Y2C (yttrium hypocarbide) (space group #227), (001) face, 5.1 Å thick film by DFT (r2SCAN) -> density of states N(E) averaged over approximately E_F ± 0.2 eV 0.638 states/eV per atom
Y4Sc3InN8 (space group R3m), neutral Y vacancy (site 4 of 4), 48-atom cell by BEEF-vdW (remark: doubtful: the moment doesn't fit the electron count, so bands are partly filled on this k-mesh) -> net spin magnetic moment per cell 1.785 Bohr magnetons, largest on-site spin moment 0.232 Bohr magnetons
(010)-oriented CsRbPdSe2 surface (space group #44), 7.6 Å thick film by hybrid DFT (HSE06) -> calculated E_g 2.1 eV
Cu3AsTe4 (space group Pmn21) by HISS -> density of states N(E) averaged over approximately E_F ± 0.4 eV 0.163 states/eV per atom
LiAg3Cl4 (space group I-42m), (100) surface, 5.8 Å film by WC -> calculated E_g 2.8 eV
NbCoGe (space group F-43m), (110) surface, 18.0 Å film by r2SCAN+rVV10 -> conduction band minimum below the vacuum level 4.3 eV
MgCd5Te6 (space group #146), Mn_{Cd} center (site 1 of 3), 1 out of 10 by hybrid DFT (HSE06) -> calculated widest gap in the density of states around E_F 1.823 eV, calculated ε(lowest unoccupied) − ε(highest occupied) 1.823 eV, net spin magnetic moment per cell 5 Bohr magnetons, largest on-site spin moment 4.648 Bohr magnetons
Rh5Co8Ni3 (space group #156) by SevenNet-l3i5 (machine-learned potential) -> bulk modulus 222 GPa